Formula; Symmetry; Case; Theory; Result
Mg2SnGeO6; R3, #146; Sn_Ge^0, 40-atom cell; PBE+D3; "calculated largest energy gap near the Fermi level 2.886 eV; calculated electronic gap between occupied and empty levels 2.886 eV"
RuCo6; C2/m, #12; (001) surface, 5.5 Å film; DFT (PBEsol); net spin moment 1.40 μB/atom
Mg3H2Cl4; -; (100)-oriented slab, about 7 Å thick (on the ordered crystal's own axes), with I for the outermost Cl; DFT (PBE); calculated E_g^dir 2.492 eV
TiGe2O6; C2, #5; -; DFT (PBE); conduction-band effective mass 1.61 m_e